Computed values

compound & symmetry & case & functional & remark & result \\
\hline
amorphous oxide with a metal composition of In:Ga:Zn = 3:1:1 & - & O atom (neighbours Zn at 1.97 Å (which has 4 O), In at 2.17 Å (6 O), In at 2.18 Å (6 O), In at 2.25 Å (6 O); 2.49 Å from the defect) with the most spin in its sphere at interstitial H (charge 0; as H on metal; nearest metals Zn at 1.7 Å, In at 1.9 Å, In at 3.4 Å, In at 3.5 Å and Zn at 3.6 Å) & LAK on r2SCAN geometries & a learned potential made the glass; the structure isn't a minimum in HSE06; this form is never the stable one in HSE06 & ¹⁷O isotropic hyperfine coupling constant -46.0 MHz; principal value of A(¹⁷O) with the smallest magnitude -10.0 MHz; ¹⁷O hyperfine coupling A_yy (intermediate-magnitude principal value) -10.0 MHz; largest-magnitude principal component of the oxygen-17 hyperfine interaction -119 MHz \\
0.5 ML O(3-fold hollow)/Mo(110)-(2×1) & - & surface Mo atom (bonded to O and 10 Mo, and to O of the adsorbate; 1.2 Å below the adsorbate-free surface's top heavy atom; one of 2 alike) beside reacted hexafluoroacetylacetone (enol) (split into C5HF6O2 (on Mo) and H (on O)), coverage 0.89 per nm² & r2SCAN ΔSCF on r2SCAN+rVV10 geometries & its lab check passed, but had no case like this; other products may be lower & Mo 3d5/2 BE (vs. E_F, one-point calibration to experiment) 228.14 eV; ΔE_B(Mo 3d5/2) relative to the substrate line 0.24 eV; initial-state component of the Mo 3d5/2 binding energy shift with respect to the substrate line 0.40 eV; final-state contribution to the Mo 3d5/2 core-level shift relative to the substrate peak -0.16 eV \\
aqueous Si–N hydrolysis of the Si(NHSiH3)(NH2)2-NHSiH3 cluster model of SiN_x with water as the attacking species & - & 3 further explicit waters, in pure water, associative path & ωB97M-V/C-PCM//B3LYP-D4 & this method missed its lab check; ωB97M-V's Si-N barriers are far below those from measured etch rates & ΔG‡ at 25 °C (maximum rise in G from the reactants or any prior minimum) 84.6 kJ mol⁻¹; log₁₀(k_TST/s⁻¹) per bond (pure H₂O, 25 °C) -2.0 \\
α-cristobalite SiO2(101) with 4.9 single silanols per nm² & - & reaction Sn-O-H* + HfCl4 → Sn-O-HfCl3* + HCl (next cycle's ligand exchange; following O-H* + SnCl4 → O-SnCl3* + HCl and then O-SnCl3* + H2O → O-SnCl2(OH)* + HCl and then O-SnCl2(OH)* + H2O → O-SnCl(OH)2* + HCl and then O-SnCl(OH)2* + H2O → O-Sn(OH)3* + HCl; the grafted Sn is bonded to one O and one OH of the surface), 1.63 nm² cell & RPBE//r2SCAN+rVV10 & not checked against measurements & E_ads of the unreacted molecule (negative = bound) -0.48 eV; energy of the separated products relative to the separated reactants 0.40 eV; ΔE_rxn from the separated reactants to the separated products, at the most favourable site found 0.16 eV; ΔE_rxn from the separated reactants to the adsorbed products, prior to desorption 0.53 eV; desorption energy E_des (gaseous product) -0.14 eV \\
Ce-doped polar orthorhombic ZrO2 (Pca2₁) with Ce on 12.5% of cation sites & - & (001) film at 0% biaxial strain, one quasi-random Zr28Ce4O64 cell, single domain, axis 1 the long one and 3 along the polarization as counted from fluorite & r2SCAN+rVV10 & - & clamped-ion piezoelectric coefficient e33 0.65 C/m2; internal-relaxation part of the piezoelectric stress coefficient e33 -2.47 C/m2; clamped-ion elastic constant C33 412 GPa \\
non-crystalline SiCN hydrogenated to 39 at.% H (cell formula Si36N22C28H54) & - & reaction Si-N + HBr → Si-Br + H-N of one molecule with one Si-N bond, at one 1.77 Å bond picked for a low transition state, with the attacked Si bonded to 1 H, 1 N and 2 C, and the leaving N to 1 H and 2 Si at angles of 114° and 121° to the bond & PBE0-D3(BJ) on r2SCAN+rVV10 geometries & not checked against measurements; the glass is a bond-switching model & energy of the molecular precursor state relative to the gas-phase molecule plus the empty glass -0.46 eV \\
diamond cubic Si & - & osmium in an interstitial position, charge +1, spin 1/2, about D2d symmetry, nucleus: Si with 4 Si at 2.33 to 2.36 Å, 4.79 Å from the atom with the most spin, mean of 4 alike & PBEsol on HSE06 geometries & sensitive to the k-mesh & atomic spin population (Voronoi partitioning) 0.005 electrons \\
the Σ17 (530)[001] symmetric tilt grain boundary in bcc Ta & - & - & RPBE & the same calculation in r2SCAN missed its lab check & GB energy 1.324 J/m² \\
NiCp adsorbed on Ni/Si-terminated NiSi(010) (axes b < a < c) & - & - & rev-vdW-DF2 & - & q_ads (Bader) -0.87 e; ΔΦ_ads at an area of 1.16 nm² per adsorbate -0.76 eV; highest harmonic wavenumber of the adsorbate 3123 cm⁻¹ \\
CH2CH on the Si-terminated (021) facet of TiSi2 in the C49 structure (axis convention a < c < b) & - & - & r2SCAN+rVV10//rev-vdW-DF2 & the same calculation in rev-vdW-DF2 missed its lab check & formation energy w.r.t. CH4(g) + H2(g) 1.70 eV \\
WSi2 & I4/mmm, #139 & free-standing 1.78 nm thick (101) film, 18 atomic layers, both faces Si-terminated and cut 0.99 Å above the next W layer & r²SCAN & this method missed its lab check on elements' work functions & Φ 5.13 eV \\
V_O defect in amorphous In-Zn oxide, In/Zn = 2/1 & - & 168-atom sample no. 2 & HSE06 (relaxed in HSE06) & a learned potential made the glass; not checked against measurements; the RPA puts such levels lower in energy & +2/0 transition level depth below the conduction band edge, from the global-minimum site of each charge state -0.64 eV \\
sandwich of non-crystalline HfO2 between TiN(001) slabs (oxygen content raised by 5.2 atoms per nm²) & - & N vacancy (in the electrode's outer plane; nearest its centre are O at 0.1 Å, Ti at 2.2 Å and Ti at 2.2 Å) in a stack & PBEsol on r2SCAN geometries & atoms' shifts narrowly missed their lab check; one small model of the interface; the stack has a lower, rebuilt form; atoms move off their sites & initial-state contribution to the defect-induced O 1s binding-energy shift of an atom 0.1 Å from the defect's center 1.23 eV; initial-state Ti 2p binding-energy shift caused by the defect (one atom 2.2 Å from the defect's centre, the 4th highest in value of 4 sorts there) -0.15 eV; initial-state Ti 2p core-electron binding energy shift (ΔCEBE) induced by the defect on one atom lying 2.2 Å from its centre, the 3rd of 4 classes at that radius from highest to lowest value 0.00 eV; defect-induced Ti 2p core-level binding energy shift (initial-state approximation, single atom at 2.2 Å from the defect centre, 2nd highest in value of 4 groups there) 0.14 eV; defect-induced Ti 2p core-level binding energy shift (initial-state approximation, single atom at 2.2 Å from the defect centre, highest-valued of 4 groups there) 0.43 eV; initial-state contribution to the defect-induced Ti 2p binding-energy shift of an atom 2.3 Å from the defect's center 0.14 eV \\
homogeneous gas reaction in which RhCl(PF3)2 oxidatively adds CH3CH2I to afford Rh(C2H5)ClI(PF3)2 & - & - & ωB97X-D3(BJ) & - & ΔS‡ (298 K, 1 bar, singlet path, vs. separated reactants) -190.7 J/(mol K); ΔZPE‡ (singlet, relative to separated reactants) -0.7 kJ mol⁻¹ \\
a-InGaZnO4 (low density, 5.53 g/cc) & - & Ga atom (bonded to 4 O; 3.15 Å from the defect) at an O vacancy holding two H (charge +2; as one H on metal and a hydroxyl; the missing O was bonded to 2 In, 1 Ga and 1 Zn; nearest metals Ga at 1.7 Å, Zn at 2.0 Å, In at 2.6 Å, In at 2.9 Å and Ga at 3.1 Å) & HSE06 on r2SCAN geometries & such values missed their lab check; a learned potential made the glass & ⁷¹Ga NMR quadrupolar coupling parameter C_Q -26.4 MHz \\
the reactant complex of the gas-phase protolysis MoO2Br2 + HCOOH → MoO2(HCOO)Br + HBr & - & singlet & ωB97X-D3(BJ) & - & Mo–Br distance (bond broken in the reaction) 2.41 Å; Mayer bond order of the Mo–Br bond broken in the reaction 1.04; H–O distance (bond broken in the reaction) 0.99 Å; Mayer bond order of the H–O bond broken in the reaction 0.92; Mo-O internuclear distance for the bond formed in going from reactants to products 2.46 Å; Mayer bond order of the new Mo–O bond made by the reaction 0.23 \\